| formula | symmetry | theory | volume per atom [Å3/atom] |
|---|---|---|---|
| ScGeSbTe4 | Cccm, #66 | MS2 | 30 |